1. cubic CaHfO$_{3}$, P = 2 GPa: rVV10 (remark: doubtful) hole mass (harmonic mean over directions) 1.270 m_e